crystal & space group & method & remark & result \\
\hline
CdAs2O6 & P-31m & G0W0 with the Bethe-Salpeter equation (from r2SCAN) & estimated for the indirect exciton, with the direct one at 5.10 eV & calculated optical gap by G0W0 and the Bethe-Salpeter equation 4.63 eV \\
Sn₂GeO₆ & #136 & G0W0 with the Wannier-Mott model (from r2SCAN) & with the binding by the Wannier-Mott model & calculated optical gap by G0W0 and the Bethe-Salpeter equation 3.28 eV; energy of the lowest direct exciton by G0W0 and the Bethe-Salpeter equation 3.28 eV \\